formula, space group, functional, remark, surface energy per unit area [J/m²]
Y₂InBi₃(011̄3), P3̄m1, r²SCAN, perhaps lowered by a distortion, 0.39